First-principles data

compound	space group	system	method	remark	calculated band gap [eV]
Hf2Nb2CN3	P2/m	(1 1 0) surface plane, 8.0 Å thick layer	DFT-r2SCAN	-	0.00
LaRu2Ge2	I4/mmm	-	HSE12s	-	0.00
HfRhCuAl	F-43m	(1 1 0) surface plane, 4.4 Å thick layer	DFT-r2SCAN	-	0.00
Ag2TeS2Se	Cmc2_1	(0 1 0) surface plane, 12.6 Å thick layer	HISS	-	2.46
AsP5	Cm	sheet, 2 layers	DFT (LDA)	-	0.51
MnFeAs	F-43m	(1 1 0) surface plane, 9.6 Å thick layer	DFT-PBEsol	doubtful	0.00
FrK2AgAu2Bi2	C2/m	-	TPSS	-	0.82
pyrite-type rhodium dioxide	-	-	r²SCAN+D3(BJ)-ATM	-	0.00
cubic pyrochlore scandium pyrogermanate	-	-	DFT-HSE06	-	5.60
Mg4HfAg5	P4/mmm	(101) surface, 6.3 Å film	DFT-PBEsol	-	0.00
Ni5SiSe2	I4/mmm	two-dimensional (2D) nanosheet, number of layers: 2	DFT-r2SCAN	-	0.00
Li2SiS3	Cc	-	B3LYP	-	4.83